{"compound": "an O vacancy in a stack of orthorhombic Hf0.5Zr0.5O2 between TiN(111) electrodes", "system": "1.1 Å from the electrode's outer plane at interface 1, at a site bonded to 3 Ti + 1 Zr, 6.3×10¹³ per cm²", "method": "LAK", "remark": "one site in one model; the oxide holds a little charge at the Fermi level; only its sign was checked against measurements", "shift of the electron barrier (positive if the effective work function rises) [eV]": -0.02}
{"compound": "N vacancy in a TiN(111)/amorphous HfO2/TiN(111) stack with 5.2 more O per nm²", "system": "3.6 Å into the electrode, measured from interface 1, bonded to 6×Ti, 8.6×10¹³/cm²", "method": "LAK", "remark": "one site in one model; the oxide holds a little charge at the Fermi level; only its sign was checked against measurements", "shift of the electron barrier (positive if the effective work function rises) [eV]": -0.01}
{"compound": "N on O's site in a stack of monoclinic ZrO2(010) between TiN(001) electrodes with 5.5 more O per nm²", "system": "0.7 Å from the electrode's outer plane at interface 1, at a site bonded to 1 Ti + 2 Zr, 9.2×10¹³ per cm²", "method": "HSE06 hybrid DFT", "remark": "one site in one model; the defect moves or rebonds away from this site; includes another atom's leaving its site; includes a wider rearrangement of the stack; only its sign was checked against measurements", "shift of the electron barrier (positive if the effective work function rises) [eV]": 0.03}